First-principles data

K2MnI5Br (I4mm) (on the lattice of Rb2MnI5Br) was studied in HSE06, where its density of states within about 0.2 eV of the Fermi energy equals 0.151 states/eV per atom, its spin polarization near E_F equals 50.41 % and its highest spin magnetic moment among all atomic sites equals 3.932 Bohr magnetons.

Within AM05, La₂CuAuZn₄Ge₂ (Amm2, #38) is found to have a theoretical bandgap energy of 0.00 eV.